Computed values

According to DFT-r2SCAN, intermetallic EuIn₂ in #194 has a site moments (Eu) of 6.90 μB. At the r²SCAN+rVV10 level, cesium cadmium ruthenium bromide (CsCdRuBr₆) in #5 shows a site moments (Ru) of 0.77 μB.